Computed values

elementary step *Al(CH3CH(CH2)CH3)Cl2 → *Al(CH3CH(CH2)CH3)Cl + *Cl on RhAl(110) (Al/Rh-terminated); r²SCAN+rVV10//rev-vdW-DF2 (remark: the same calculation in rev-vdW-DF2 missed its lab check; no saddle was found on the path; the top lies below the separated reactants or products); energy of the proposed path's top above the adsorbed reactant: -0.01 eV; energy of the proposed path's top relative to the gas-phase reactant: -2.27 eV